Simulation summary

- trigonal Mo$_{3}$SeTe$_{7}$V in P3m1, arsenic replacing tellurium (As$_{\mathrm{Te}}$) (site 6 of 7), on 1 of 21 sublattice sites: PBEsol+DMFT largest persistent d-electron local moment in the paramagnet 0.638 Bohr magnetons, max. d-shell μ$_{inst}$ 1.956 Bohr magnetons
- monoclinic BHf$_{3}$Se$_{3}$ in P2$_{1}$/m, (010) surface, slab thickness = 8.9 Å: DFT (PBEsol) calculated band gap 0.00 eV
- cubic O$_{6}$PtRa$_{2}$Sc in Fm$\bar{3}$m, iridium replacing platinum (Ir$_{\mathrm{Pt}}$), on 1 of 4 sublattice sites: DFT-LDA (remark: doubtful: the cells may be in different spin or electronic states, so their differences needn't come from the stated change) N(E) within ~0.4 eV of E$_{F}$ 0.481 states/eV per atom
- cubic PdSc$_{2}$ in Fd$\bar{3}$m, zirconium replacing scandium (Zr$_{\mathrm{Sc}}$) (14-fold site), on 1 of 16 sublattice sites: HSE06 hybrid DFT calculated ε(lowest unoccupied) − ε(highest occupied) 0.000 eV
- ScNaK₂F₆, thin (100)-oriented layer, thickness ≈ 12 Å: HISS calculated minimum direct band gap 7.896 eV
- tetragonal AlO$_{6}$TaZr in P4$_{2}$nm, neutral oxygen self-interstitial (O$_{\mathrm{i}}$), supercell size: 36 atoms, reference: pure elements: GAM (remark: doubtful: it includes the strain energy of another functional's geometry) ΔE$_{f}$ 1.94 eV
- orthorhombic Cs$_{2}$NiPt$_{2}$Se$_{4}$ in Fmmm, (110) surface, slab thickness = 8.5 Å: PET-OMat-S (machine-learned potential) surface energy per unit area 0.62 J/m^2
- CdI2-type Br$_{2}$Co, 2D sheet, 1 layer thick: r2SCAN meta-GGA net magnetization 1.00 μB/atom
- Co2Ni3Pd3 in P2/m: MACE-MPA-0 (machine-learned potential) incompressibility 181 GPa
- PuBr3-type Br$_{3}$Nd, 2D sheet, 1 layer thick: rVV10 net magnetization 0.75 μB/atom
- rhombohedral Fe$_{9}$LaY$_{2}$ in R$\bar{3}$m: WC N(E) within ~0.4 eV of E$_{F}$ 1.039 states/eV per atom, spin polarization ratio near the Fermi energy -24.54 %, largest local spin magnetic moment μ$_{spin}$ 2.249 Bohr magnetons
- monoclinic Ni$_{7}$Pt$_{3}$ in C2/m, (110) surface, slab thickness = 14.0 Å: DFT (PBEsol) N(E) within ~0.2 eV of E$_{F}$ 1.626 states/eV per atom, spin polarization ratio near the Fermi energy -59.59 %, largest local spin magnetic moment μ$_{spin}$ 0.781 Bohr magnetons
- orthorhombic CoIr$_{3}$Si$_{2}$ in Pmc2$_{1}$, (110) surface, slab thickness = 6.9 Å: r2SCAN meta-GGA N(E) within ~0.2 eV of E$_{F}$ 0.527 states/eV per atom, spin polarization ratio near the Fermi energy -9.63 %, largest local spin magnetic moment μ$_{spin}$ 1.644 Bohr magnetons
- Hf2Rh6C in Fm-3m: HSE06 hybrid DFT calculated band gap 0.00 eV
- monoclinic As$_{2}$BaHf in C2/m: r2SCAN+rVV10 calculated band gap 0.00 eV
- InAl3N3P in Pm: r2SCAN meta-GGA unit-cell parameter a 5.580 Å, b-axis length 3.367 Å, cell parameter along the c axis 5.843 Å
- Co2Ni2GeSi3 in Fmm2: DFT-LDA N(E) within ~0.2 eV of E$_{F}$ 0.420 states/eV per atom, spin polarization ratio near the Fermi energy -27.31 %, largest local spin magnetic moment μ$_{spin}$ 0.306 Bohr magnetons
- orthorhombic Mg$_{2}$Rh in Cmcm, (110) surface, slab thickness = 12.4 Å: vdW-DF3-opt1 N(E) within ~0.2 eV of E$_{F}$ 0.405 states/eV per atom
- Mo3VS5Se3 in P3m1, neutral V-on-Mo antisite (site 2 of 3), 36-atom cell: r2SCAN+D3(BJ) average outward displacement of the defect's nearest neighbors -0.055 Å, maximum host-atom displacement 0.067 Å
- HgZnC4N4Se4 in I-4, Si substituting for C, 1 in 8: r2SCAN meta-GGA calculated largest eigenvalue gap in the neighborhood of the Fermi level 2.123 eV, calculated ε(lowest unoccupied) − ε(highest occupied) 2.123 eV
- orthorhombic CaCuO$_{2}$ in Cmmm: WC calculated band gap 0.00 eV; vs lab value: CaCuO2 (P4/mmm): band gap 1.5 eV
- monoclinic AgAuK$_{4}$P$_{2}$ in C2/m, neutral phosphorus-on-silver antisite (P$_{\mathrm{Ag}}$), supercell size: 32 atoms, reference: pure elements: r2SCAN meta-GGA ΔE$_{f}$ 0.80 eV
- WC-type TeZr, tungsten replacing zirconium (W$_{\mathrm{Zr}}$), on 1 of 18 sublattice sites: r2SCAN meta-GGA substitution energy 4.57 eV
- tetragonal AgAlSiTe$_{4}$ in I$\bar{4}$, neutral tellurium-on-silver antisite (Te$_{\mathrm{Ag}}$), supercell size: 35 atoms, reference: pure elements: HSE06 hybrid DFT (remark: doubtful: it includes the strain energy of another functional's geometry) ΔE$_{f}$ 2.26 eV